c-BN, silicon–vacancy complex (Si<sub>B</sub>–V<sub>N</sub>), charge +1, spin 1/2, about Cs symmetry, nucleus: B with 4 N at 1.54 to 1.57 Å, 2.54 Å from the atom with the most spin, mean of 2 alike
functional: HSE06
remark: in a test radical the isotropic part was over 25% off the all-electron value
A(¹¹B) principal value (smallest in magnitude): 4.46 MHz
boron-11 HFC principal value (second largest in magnitude): 4.63 MHz
largest-magnitude principal value of A(¹¹B): 7.17 MHz
core-polarization correction to the ¹¹B Fermi-contact hyperfine coupling: 0.05 MHz